Simulation summary

HfAu8 (space group I4/mmm) | DFT-HSE06 (remark: doubtful: it includes the strain energy of another functional's geometry) | ΔHf -0.2 eV atom⁻¹
BaVAs2O8 (space group C2/m), (001)-plane biaxial strain: -0.5% | DFT-r2SCAN | distance from V to its farthest first-shell neighbor 1.947 Å | strain component in the direction normal to (001) 0.291 %